Calculated properties

r2SCAN+rVV10 predicts that a vacuum-separated Hf0.5Zr0.5O2 (101) slab containing 6 cation planes and constructed from the tetragonal structure (space group P42/nmc) (indexed on a 3.6 × 3.6 × 5.2 Å cell, Hf and Zr in alternate planes, with 2 H2O taken up on each face, doped with 2 N for O and 1 O vacancy per 45 Å² cell, dopants in the middle layers) (remark: not checked against measurements; sensitive to the arrangement of H; its sign can depend on which middle layer the dopants took) has a doping-induced change in the work function difference between faces (initially higher vacuum-level face minus initially lower) of -0.62 eV.
hybrid DFT (HSE06) predicts that the N–O complex (N(B)–O(N)) in h-boron nitride (P63/mmc) (at the measured lattice, charge 0, spin 1/2, about Cs symmetry, nucleus: B with 3 N at 1.44 to 1.45 Å, 3.12 Å from the atom with the most spin, mean of 2 alike) has a boron-11 quadrupole coupling constant (QCC) of 3.72 MHz, an asymmetry of the EFG tensor of 0.03 and a net spin within the atom's Voronoi cell of 0.000 electrons.
PBEsol on r2SCAN geometries predicts that an In-for-Zr substitution in zirconium disilicide (Cmcm) (rich limits from the elemental reference phases or the onset of spontaneous vacancy formation, neglecting secondary compound phases) (remark: not checked against measurements) has a solution energy of In under Zr-rich conditions, relative to bulk In of 5.19 eV and a solution energy of In under Si-rich conditions, relative to bulk In of 2.91 eV.
RPBE on r2SCAN geometries predicts that Zn hopping between interstitial positions in titanium diboride (P6/mmm) (remark: not checked against measurements) has a migration barrier within the (001) plane of 1.85 eV, a migration energy for three-dimensional diffusion of 2.31 eV, an energy cost of the true interstitial over the most stable form, where it replaces a host atom on its site of 1.65 eV and an Em for the direct interstitial mechanism, solute never residing on a host site of 0.20 eV.
r2SCAN ΔSCF on r2SCAN+rVV10 geometries predicts that a Hf atom (bonded to 4 I, and to 2 O of the surface) of intact adsorbed HfI4 on a-SiO2 carrying 2.1 trimethylsilyloxy groups and 2.1 OH per square nanometre (coverage 0.69 × 10¹⁴ cm⁻²) (remark: not checked against measurements; one small patch, and a learned potential made the glass; the surface is metastable, as it has a lower form; less sure for a transition metal in a compound) has a ΔEB(Hf 4f7/2) relative to Hf bound to 4 I in HfI4(g) of -1.59 eV, an initial-state contribution to the hafnium 4f7/2 chemical shift from hafnium with 4 bonded iodine neighbours in HfI4 vapour of -0.87 eV and a screening contribution to the Hf 4f7/2 binding energy shift with respect to Hf bound to 4 I atoms in gaseous HfI4 of -0.72 eV.
harmonic transition-state theory on r2SCAN+rVV10//rev-vdW-DF2 gives the dissociation of adsorbed SiHCl3 into adsorbed SiCl3 and H on the I-covered, Si-terminated TaSi2(10-12) surface (6.5 I nm⁻²) (cell cross-section 1.53 nm^2) (remark: the same calculation in rev-vdW-DF2 missed its lab check on clean surfaces' barriers; the barrier may be too high, as the path starts above the reactants' lowest state; the surface itself rearranges; the layer rearranges into a higher form than its reference, and a lower one may exist; the search may have missed a lower arrangement of the layer; may be too fast, as any rise to the separated fragments isn't counted) a log10 of the reactive uptake coefficient at 300 °C, excluding site blocking by the layer of -29.2.
PBE0-D3(BJ)/SMD//B3LYP-D4 predicts that the scission of the Si-N bond of SiF3-NHSiF3 (a Si3N4 model cluster) by OH⁻ in aqueous solution (3 added explicit waters, c(etchant) = 1 mol/L, along the associative path) (remark: this method missed its lab check; in ωB97M-V/SMD it lies below a neighboring minimum, so is no barrier from that side) has a G_rel(TS2) at 25 °C (Si–O bond making, isolated reactants = 0) of -52.9 kJ mol⁻¹.
DFT (r2SCAN) gives a Zn atom (bonded to 4 O; 2.86 Å from the defect) at an O vacancy holding two H (charge +2; as one H on metal and a hydroxyl; the missing O was bonded to 1 Ga and 2 Zn; nearest metals Ga at 1.9 Å, Zn at 2.0 Å, Zn at 2.5 Å, Ga at 3.3 Å and Zn at 3.4 Å) in amorphous In-Ga-Zn oxide (In:Ga:Zn = 1:1:2) (remark: not checked against measurements; a learned potential made the glass; without the cell's charged background, about 0.2 eV higher per unit of positive charge; with the core hole its sign may differ) a Zn 1s binding energy shift in the initial-state approximation, relative to the Zn mean in the pristine film of 0.12 eV and an initial-state contribution to the Zn 1s binding energy shift, referenced to the same atom with no defect present of 0.19 eV.
r2SCAN on HSE06 geometries gives B on Al's site next to a vacancy of N in wurtzite AlN (P63mc) (charge +2, spin 1/2, about Cs symmetry, nucleus: N with 4 Al at 1.84 to 1.91 Å, 1.84 Å from the atom with the most spin, mean of 2 alike) a CQ(¹⁴N) of 0.36 MHz and a net spin within the atom's Voronoi cell of 0.033 electrons.
optB88-vdW on rev-vdW-DF2 geometries gives an ordered monolayer of the phosphonic acid C8H19O3P (R-PO(OH)2 → RPO3H* + H*, R = octyl, H* on a surface anion) on bare MgO(100) (3.79 molecules per nm², 1 per cell) (remark: this kind of calculation missed its lab check; such changes were mostly too negative) a ΔWF upon coating (vacuum-level offset, band bending not included) of 1.00 eV.
PBE0-D3(BJ)/SMD//B3LYP-D4 predicts that the aqueous oxidation of the Si-H bond of Si-H at a corner of a ten-atom cage cut from silicon and capped with H, as on a (111) face (a cluster model of silicon) by H2O2 with NH3 (extra explicit H2O: 3, etchant: 1 M and preassociated, oxidation: multistep) (remark: this method missed its lab check; the change with temperature is unreliable) has a log10 of the Eyring rate constant per bond (s⁻¹) at 80 °C and 1 M preassociated etchant of -3.5.
DFT (r2SCAN) gives an O atom (bonded to 2 Ga and 1 Zn; 3.83 Å from the defect) at interstitial H (charge -1; as H on metal; nearest metals Zn at 1.7 Å, Ga at 1.7 Å, Zn at 2.8 Å, Ga at 3.1 Å and Ga at 3.1 Å) in a-GaZnO (Ga:Zn = 5:1) (remark: not checked against measurements; a learned potential made the glass; usually not the lowest form at this charge; without the cell's charged background, about 0.2 eV higher per unit of positive charge; with the core hole its sign may differ) an O 1s binding energy shift in the initial-state approximation, relative to the O mean in the pristine film of -0.42 eV and an initial-state contribution to the O 1s binding energy shift, referenced to the same atom with no defect present of -0.05 eV.
r2SCAN+rVV10 gives GaN(0001), with NH2 on three in four of the top Ga atoms and NH3 on the rest, after replacing 5.7 NH2 per nm² by Cl (1.05 nm² cell) (remark: the polar slab has an unscreened field) an Ev of the slab's upper half relative to E_vac of -5.97 eV and a local LUMO energy in the slab's upper half (vacuum level as zero) of -3.05 eV.
r2SCAN+rVV10 predicts that a Si atom (bonded to 3 H and Si; 2.5 Å above the adsorbate-free surface's top heavy atom) of intact adsorbed Si2H6 on bare β-Si3N4(0001) (coverage 0.67 per nm²) (remark: the surface is metastable, as it has a lower form; at best metastable, as a reacted form is lower) has a shortest Si–H bond of 1.47 Å, a longest Si-H bond distance of 1.49 Å and a silicon–silicon bond length of 2.33 Å.
G0W0@ωB97X-D3(BJ)//ωB97X-D3(BJ) predicts that gaseous Y(SH)3 (name: tris(sulfanyl)yttrium) (remark: not checked against measurements) has a binding energy of occupied level 1, counted from the highest, with levels of like energy grouped of 10.0 eV, a binding energy of occupied level 2, counted from the highest, with levels of like energy grouped of 10.3 eV, a binding energy of occupied level 3, counted from the highest, with levels of like energy grouped of 11.0 eV, a binding energy of occupied level 4, counted from the highest, with levels of like energy grouped of 13.9 eV, a binding energy of occupied level 5, counted from the highest, with levels of like energy grouped of 21.6 eV and a binding energy of occupied level 6, counted from the highest, with levels of like energy grouped of 33.3 eV.
DD-r2SCAN predicts that Sc on Si's site in 3C-SiC (F-43m) (net spin 1 μB at charge 0 and 0 μB at charge -1) has a ΔQ in the one-dimensional configuration coordinate diagram (0/-1) of 1.20 amu^½ Å and a largest shift in atomic position between the relaxed 0 and -1 charge states of 0.16 Å.
r2SCAN on r2SCAN+rVV10 geometries gives a surface O atom (bonded to H and 2 Hf; 0.1 Å above the adsorbate-free surface's top heavy atom) beside reacted CF3COOH (split into C2F3O2 (on Hf) and H (on O)) on bare monoclinic HfO2(-111) (coverage 0.76 per nm²) (remark: other products may be lower) a Bader charge on O in the ground state of -1.29 e and a net Bader charge of the core-ionized oxygen atom, core-hole charge included of -0.85 e.
DFT (r2SCAN) gives an extra Ni atom in amorphous GeS2 (Fermi level at mid-gap) (remark: not checked against measurements; a learned potential made the glass; the guest binds to a flaw of the glass in some cells) a most stable charge state of 0.00 e.
DFT (r2SCAN) gives Sc at the Σ13 (510)[001] symmetric tilt grain boundary in bcc Mo (substituting for Mo 1.6 Å from the boundary plane, one solute atom per 0.76 nm²) (remark: this method missed its lab check) an energy change on moving the solute from a substitutional site in bulk Mo to the segregation site of -0.06 eV.
r2SCAN+rVV10 predicts that a 6-atom Sn cluster on Ru(0001) covered by a full monolayer of H in fcc hollow sites (most stable structure located, not reacted with the substrate) (remark: this method missed its lab check; a larger cell may hold a lower, longer shape; rests on an intact structure that is metastable against reacting with the surface) has an Eb = (E_slab + n E_atom − E_cluster/slab)/n of 3.45 eV, an E_frag (4 + 2 atoms, fragments adsorbed) of -1.19 eV and an E_frag (3 + 3 atoms, fragments adsorbed) of -1.08 eV.
DFT (r2SCAN) gives a C-for-S substitution in tungstenite (tungsten disulphide) (P63/mmc) (spin state with total moment 0 μB for defect charge 0 and 1 μB for defect charge -1) (remark: such energies were too low in their lab check) a classical (Franck-Condon) emission energy for radiative electron capture at charge 0 of 0.68 eV, a vertical photoionisation energy for electron release from charge state -1 of 0.80 eV, a vertical luminescence energy for valence-band hole capture, initial defect charge -1 of 0.28 eV and a vertical optical ionization energy, hole to the valence band, initial charge state 0 of 0.41 eV.
B3LYP-D4/C-PCM gives the first transition state in the aqueous cleavage of the Ge-O bond of Ge(OH)3-OSiH3 (a cluster model of SiGe's oxide) by acid hydrolysis with H3O⁺ (1 further explicit water, etchant at 1 mol/L, associative path; at this point: Ge-O forms and H transfer) an interatomic distance r(Ge-O) for the bond to the departing group of 1.789 Å, an absolute value of the imaginary frequency of 43 cm^-1, a Ge-O distance (forming bond) of 2.437 Å and an angle between the forming bond and the leaving-group bond of 174 °.
LC-ωPBE-D3(BJ)/SMD//B3LYP-D4 predicts that the aqueous oxidation of the Si-Ge bond of SiH2(OH)-GeH3 (a cluster model of SiGe) by H2O2 with F⁻ (3 further explicit waters, etchant at 1 mol/L, its parts already together, multistep oxidation) (remark: this method missed its lab check; ωB97M-V's barriers for Ge and SiGe are far above those from measured etch rates) has an overall free-energy barrier ΔG‡ (25 °C, largest climb from the reactants or any earlier minimum) of 91.8 kJ mol⁻¹ and a log10 of the Eyring rate constant per bond (s⁻¹) at 25 °C and 1 M preassociated etchant of -3.3.
optB86b-vdW on r2SCAN geometries predicts that a Re-for-Ti substitution in CNTi2 (I41/amd) (alloy with an ordered atomic arrangement) (remark: not checked against measurements) has a dissolution energy of Re with elemental bulk Re and Ti as reference states of 3.44 eV.